First-principles data

With DFT (r2SCAN), we obtain for the Ti2Mo3 (11-20) surface (space group R-3m, No. 166) (film thickness 8.8 Å) a work function of 4.6 eV. Calculations on the MgIrGe (100) surface (space group P4/nmm, No. 129) (film thickness 10.2 Å) with TM yield a work function of 4.3 eV. With hybrid DFT (HSE06), we obtain for the VIr3 (0001) surface (space group P63/mmc, No. 194) (film thickness 8.6 Å) a work function of 5.6 eV. Calculations on the (100) surface of HfRuSi (space group Pnma) (12.7 Å film) with hybrid DFT (HSE06) yield a work function of 4.7 eV. Calculations on the (110) surface of TiRu5Si4 (space group P4/mmm) (8.3 Å film) with hybrid DFT (HSE06) yield a work function of 4.8 eV. Calculations on the (110) surface of RuIr3 (space group P4/mmm) (9.5 Å film) with DFT-PBEsol yield a work function of 5.5 eV. With DFT (LDA), we obtain for the BaSrPt (110) surface (space group F-43m, No. 216) (film thickness 21.0 Å) a work function of 2.7 eV. Calculations on the (100) surface of LaNi2Si2 (space group P4/nmm) (8.1 Å film) with DFT (r2SCAN) yield a work function of 3.8 eV.